First-principles data

Calculations on Cm4Po3S4 (C2/m) with r2SCAN+rVV10 shifted to the HSE06 gap yield a linear absorption coefficient (direct transitions, 589 nm) of 26 per μm. With r²SCAN, we obtain for the strontium rhodium oxide SrRhO3 (Cmcm) a T_Curie of 148 K, a spin-wave stiffness constant D of 166 meV Å² and an exchange stiffness constant of 1.1 pJ/m. With r²SCAN, we obtain for the Ti-Fe-Ag compound Ti3Fe2Ag (P4/mmm) a magnon bandwidth of 488 meV, a maximum magnon velocity v_max of 24 km s⁻¹ and a minimum spin-wave velocity of 15 km s⁻¹. Calculations on a Fe interstitial defect (Fe_i) in molybdenite (molybdenum disulfide) (P6_3/mmc) with HSE06 (remark: this method failed its lab check on such levels) yield a trap depth Ec − Et (+1/0) of 0.10 eV. With HSE06+SOC, we obtain for HfNI (R-3m) a Seebeck coefficient S (undoped, DOS scattering, 600 K) of 863 μV K⁻¹. Calculations on the Hf-Ni-Ga compound HfNi9Ga2 (P4/mmm) with r2SCAN+SOC yield a magnetic anisotropy constant K of -0.10 MJ/m³ and an anisotropy energy E_ani of -0.023 meV per magnetic atom. With r²SCAN, we obtain for the Sc-Ir-Pt-Zn compound ScIrPtZn (Pmmm) a magnitude of e²qQ/h at the Ir site of 366 MHz, a highest NQR transition frequency for Ir of 198 MHz, an electric field gradient (EFG) Vzz at platinum nuclei of 25.9 ×10²¹ V/m² and an EFG asymmetry parameter η at the Pt site of 0.06. Calculations on the Sr-Pt-Cu compound Sr2PtCu2 (Immm) with r²SCAN yield an electric field gradient (EFG) Vzz at platinum nuclei of -30.5 ×10²¹ V/m² and an EFG asymmetry parameter η at the Pt site of 0.04.